DFT results

Within DFT-r2SCAN, N substituting for O (site 1 of 3) in B-Ta2O5 (C2/c) (5% N) is found to have a total spin moment m_s of the cell of 1 μB.
F replacing O (site 1 of 3) in Te2GeO6 (P21/c, #14) (dopant: F, 8.33%) was studied in PBE+D3, where its total spin moment m_s of the cell equals 1 μB and its largest local magnetic moment (spin contribution) equals 0.833 μB.
Zn replacing Al in CuAu-ordered AlGaN2 (site fraction 1/8) was studied in DFT (LDA) (remark: doubtful), where its total spin moment m_s of the cell equals 0.339 μB and its largest local magnetic moment (spin contribution) equals 0.054 μB.
Within PBEsol+D3, Ga replacing Zn in ZnSiN2 (R3m, #160) (site fraction 1/7) (remark: doubtful) is found to have a total spin moment m_s of the cell of 0.272 μB and a largest local magnetic moment (spin contribution) of 0.024 μB.
Within DFT-PBEsol, a neutral vacant Zn site (site 4 of 4) in MgZn4O5 (R3m, #160) (30-atom supercell) (remark: doubtful: the moment doesn't fit the electron count, so bands are partly filled on this k-mesh) is found to have a total spin moment m_s of the cell of 1.838 μB and a largest local magnetic moment (spin contribution) of 0.305 μB.
Within AM05, N substituting for O (next to 1 Ge and 2 Si) in GeSiO4 (Cmmm) (under +2% of biaxial strain in the (001) plane ({001} on the underlying tetragonal axes), 12.5% N) is found to have a total spin moment m_s of the cell of 0.992 μB and a largest local magnetic moment (spin contribution) of 0.800 μB.
Within DFT (LDA), a neutral interstitial H atom in Hf2ZrTiO8 (I-4, #82) (24-atom supercell) (remark: doubtful) is found to have a total spin moment m_s of the cell of 0.279 μB and a largest local magnetic moment (spin contribution) of 0.461 μB.
Within DFT-PBE, a neutral vacant Mo site in a sheet of WMoSe4 (36-atom supercell) is found to have a total spin moment m_s of the cell of 0.000 μB and a largest local magnetic moment (spin contribution) of 0.000 μB.
N replacing O (site 2 of 3) in MgSiO3 (C2/m, #12) (site fraction 1/18) was studied in revPBE, where its total spin moment m_s of the cell equals 1 μB and its largest local magnetic moment (spin contribution) equals 0.674 μB.
Zn replacing Al in YInAlN3 (P3m1, #156) (site fraction 1/9) was studied in DFT-PBE (remark: doubtful), where its total spin moment m_s of the cell equals 0.405 μB and its largest local magnetic moment (spin contribution) equals 0.032 μB.
Within DFT-PBE, a neutral vacant Li site in Li2MgMn3O8 (R-3m, #166) (56-atom supercell) is found to have a total spin moment m_s of the cell of 35 μB and a largest local magnetic moment (spin contribution) of 2.456 μB.
Within PW91, O replacing N (site 4 of 8) in Ge3Si3N8 (Pm, #6) (dopant: O, 12.5%) is found to have a total spin moment m_s of the cell of 1 μB and a largest local magnetic moment (spin contribution) of 0.449 μB.